DFT results

1. La2Th3Ge5 (space group #166): r2SCAN atomic volume 29.1 Å³/atom
2. LiMnSc3HfTe8 (space group #160): r2SCAN ΔH_f -1.19 eV/atom
3. MgHf3N (space group #63): r2SCAN ΔH_f -0.74 eV/atom
4. Ti18O17N13(001) surface (space group #38): r2SCAN γ_surf 1.01 J/m^2
5. Au2AlO2(10-10) surface (space group #164): r2SCAN γ_surf 1.10 J/m^2
6. fcc Al: r2SCAN shear elastic modulus 43 GPa, Young's modulus (Y) 113 GPa; vs experiment: shear modulus = 26.2 GPa (fcc), Young's modulus = 70 GPa (thin rod)
7. K4BaY6S12 (space group C2/m): r2SCAN+rVV10 total magnetic moment per atom 0.00 μB per atom
8. Ca2TiO4 (space group I4/mmm): HSE06 calculated smallest direct gap 3.76 eV
9. FrRbS (space group #62): rev-vdW-DF2 ΔH_f -1.08 eV/atom
10. MgBe4TeSe4 (space group #4): r2SCAN+rVV10 bulk modulus B_0 69 GPa
11. Mg6SnSe8 (space group Fm-3m): r2SCAN+rVV10 volumetric mass density 4.57 g/cc, ΔE vs. competing phases 2 meV atom⁻¹, cohesive energy E_c 3.66 eV/atom
12. IrBe2Al (space group #225): r2SCAN total magnetic moment per atom 0.00 μB per atom
13. MgIn2SnAs4 (space group #121), substitutional lanthanum impurity at the magnesium site: a hydrogen-like model (on r2SCAN+rVV10's band mass) (remark: a hydrogen-like estimate) distance of the deepest charge transition level from the closer band edge, calculated with HSE06 0.01 eV, La donor level below the conduction band minimum (HSE06) 0.01 eV
14. KMgB3O6 (space group #20): r2SCAN calculated band gap 4.49 eV
15. HgMnTeO6(0001) surface (space group #149), on: cation: r2SCAN+U energy change upon H2O adsorption on a metal or metalloid ion -1.09 eV, energy change upon NH3 adsorption on a metal or metalloid ion -1.46 eV, E_ads(H2O) − E_ads(NH3) on a metal or metalloid ion 0.37 eV
16. Rh3RuO6 (space group #146): r2SCAN ΔH_f -0.89 eV/atom
17. Ag3NbSe4 (space group #111), without spin polarization: r2SCAN ΔH_f -0.46 eV/atom
18. Ca3Hf5Zr2N10 (space group #166): r2SCAN volumetric mass density 8.88 g/cc, ΔE vs. competing phases -12 meV atom⁻¹, cohesive energy E_c 6.76 eV/atom, total DOS at the Fermi energy 0.08 per eV per atom
19. Na2Zn11S12 (space group #115): r2SCAN total magnetic moment per atom 0.00 μB per atom
20. NaLi4Mg4Zn5BeAl5Te20 (space group I-4): r2SCAN shear elastic modulus 16 GPa, Young's modulus (Y) 43 GPa
21. Ba2AsF (space group P21/c): HSE06+D3 calculated band gap 1.94 eV
22. CoGaAl2O6(11-20) surface (space group #146), without spin polarization: r2SCAN (remark: may be polar) γ_surf 2.18 J/m^2
23. Ag2Pt3TiSe6(01-11) surface (space group #164): r2SCAN+rVV10 γ_surf 0.67 J/m^2
24. BiSiAsO5 (space group #146): HSE06 calculated band gap 4.88 eV
25. Ti2TaO2N (space group #12): r2SCAN shear elastic modulus 133 GPa, Young's modulus (Y) 336 GPa
26. Ti4Nb2WSb (space group I4/mmm): r2SCAN maximum magnetic moment on an individual atom 0.66 μ_B, saturation magnetization 0.00 T, magnitude of the spin polarization at the Fermi level 0.00 %, energy by which FM order is favored over the best competing order -14 meV per magnetic atom
27. SrCa3Ni13 (space group #160): r2SCAN elongation of the equilibrium crystal shape 1, Wulff shape flatness 1.07, percentage area of the main crystallographic form in the equilibrium habit 21 %, ⟨γ⟩_Wulff 1.41 J/m^2, E_f of a 5 nm nanoparticle 0.130 eV/atom, degree of sphericity of the equilibrium crystal habit 0.96
28. Nb2In2C (space group P63/mmc): r2SCAN volumetric mass density 7.99 g/cc, cohesive energy E_c 5.48 eV/atom, total DOS at the Fermi energy 0.417 per eV per atom
29. Zr2Ti3Si4 (space group Pnma): r2SCAN atomic volume 16.2 Å³/atom
30. ternary skutterudite Rh2Ge3Se3 (space group R-3): r2SCAN+rVV10 bulk modulus B_0 115 GPa
31. Sc4Sn2N3 (space group #164): r2SCAN total magnetic moment per atom 0.00 μB per atom
32. SrCa2O3 (space group #164): r2SCAN atomic volume 14.8 Å³/atom